Calculated properties

* bilayer with MoTe2 on top of MgAl2S4: r²SCAN+rVV10 with HSE06 band edges (remark: this method failed a lab check: barrier for holes) valence band discontinuity ΔEv (positive if higher in MgAl2S4) -0.917 eV
* cubic Ir2P (111) on hexagonal ZnO (0001)B, fit 2: r²SCAN+rVV10 with HSE06 band edges (remark: this method failed a lab check: a barrier's change between two metals on one substrate) Schottky barrier to the conduction band 0.323 eV, Schottky barrier to the valence band 2.20 eV
* monoclinic InNbO4 (010) deposited on rhombohedral IrF3 (01-12): r²SCAN+rVV10 with HSE06 band edges valence band discontinuity ΔEv (positive if higher in InNbO4) -1.30 eV, conduction band discontinuity ΔEc (positive if higher in InNbO4) 0.337 eV
* Ba6Ga2O10 (I4/m): r2SCAN meta-GGA net spin moment 0.0 μB per atom
* orthorhombic PbZrO3 (001) deposited on cubic GaAs (110): r²SCAN+rVV10 with HSE06 band edges valence band discontinuity ΔEv (positive if higher in PbZrO3) -2.43 eV, conduction band discontinuity ΔEc (positive if higher in PbZrO3) -0.197 eV
* Fd-3m Ge(100) on F-43m BN(100): r²SCAN+rVV10 shortest interatomic distance across the interface 1.85 Å
* Hf6CN5 (C2/m): r2SCAN meta-GGA net spin moment 0.0 μB per atom
* P63/mmc Nb2AlC(0001) on Ibam SiSe2(110), fit 4: r²SCAN+rVV10 shortest interatomic distance across the interface 2.53 Å, interface dipole barrier 0.115 eV
* cubic V3Si (100) grown on orthorhombic TiB (001): r²SCAN+rVV10 work of separation per unit area 4.84 J m-2, shortest interatomic distance across the interface 2.04 Å, Φ(V3Si) − Φ(TiB) -0.365 eV
* cubic Na2S (110) grown on hexagonal CaP (10-10): r²SCAN+rVV10 work of separation per unit area 0.973 J m-2, shortest interatomic distance across the interface 2.74 Å, interface dipole barrier -0.324 eV
* orthorhombic NdScO3 (100) deposited on tetragonal CuInS2 (110): r²SCAN+rVV10 with HSE06 band edges (remark: 4f levels left out) valence band discontinuity ΔEv (positive if higher in NdScO3) -2.04 eV, conduction band discontinuity ΔEc (positive if higher in NdScO3) 2.89 eV
* In0.25Ga0.75As0.625Sb0.375/GaSb, strained to InAs (001): HSE06 with spin–orbit coupling conduction band discontinuity ΔEc (positive if higher in GaSb) 0.588 eV, valence band discontinuity ΔEv (positive if higher in In0.25Ga0.75As0.625Sb0.375) -0.170 eV, theoretical energy gap of In0.25Ga0.75As0.625Sb0.375 0.192 eV, theoretical energy gap of GaSb 0.610 eV
* solid solution of molybdenum in copper at a temperature of 800 K: r2SCAN meta-GGA free energy of solute segregation to grain boundaries -0.427 eV, strongest segregation energy -0.563 eV, volume misfit of the solute atom 5.63 Å3
* TeO2 on GaGeTe: r²SCAN+rVV10 with HSE06 band edges (remark: this method failed a lab check: barrier for holes) valence band discontinuity ΔEv (positive if higher in GaGeTe) 1.33 eV
* hexagonal MoP (0001) grown on monoclinic MoO2 (100), fit 3: r²SCAN+rVV10 work of separation per unit area 3.09 J m-2, shortest interatomic distance across the interface 1.96 Å, Φ(MoP) − Φ(MoO2) -0.0966 eV
* orthorhombic RuP2 (101) grown on cubic InP (100): r²SCAN+rVV10 shortest interatomic distance across the interface 2.11 Å, interface dipole barrier -0.717 eV
* F-43m BeTe(110) on Pnma LaInO3(110), fit 2: r²SCAN+rVV10 work of separation per unit area 1.15 J m-2, shortest interatomic distance across the interface 1.48 Å, interface dipole barrier 0.964 eV
* hexagonal SrPd5 (10-10) grown on cubic CaSe (100): r²SCAN+rVV10 shortest interatomic distance across the interface 2.56 Å, interface dipole barrier 1.99 eV
* cubic NaBr (100) deposited on tetragonal Cu2ZnGeTe4 (001): r²SCAN+rVV10 with HSE06 band edges valence band discontinuity ΔEv (positive if higher in NaBr) -2.19 eV, conduction band discontinuity ΔEc (positive if higher in NaBr) 2.76 eV
* rhombohedral RbSmO2 (10-14) grown on cubic Gd2O3 (110): r²SCAN+rVV10 work of separation per unit area 1.29 J m-2, shortest interatomic distance across the interface 2.28 Å, interface dipole barrier -0.622 eV
* P42/nmc ZrO2(001) on P42/mnm SnO2(100): r²SCAN+rVV10 work of separation per unit area 1.95 J m-2, shortest interatomic distance across the interface 2.00 Å, interface dipole barrier -0.648 eV
* monoclinic Nb2O5 (100) deposited on hexagonal Na3P (0001): r²SCAN+rVV10 with HSE06 band edges valence band discontinuity ΔEv (positive if higher in Nb2O5) -3.89 eV, conduction band discontinuity ΔEc (positive if higher in Nb2O5) -0.943 eV
* trigonal CaCd2Sb2 (10-11) deposited on TiO2 (100) [P42/mnm]: r²SCAN+rVV10 with HSE06 band edges valence band discontinuity ΔEv (positive if higher in CaCd2Sb2) 3.29 eV, conduction band discontinuity ΔEc (positive if higher in CaCd2Sb2) 0.498 eV
* Pm-3m VRh3(110) on Pm-3m LaAlO3(110): r²SCAN+rVV10 shortest interatomic distance across the interface 1.81 Å, interface dipole barrier 0.511 eV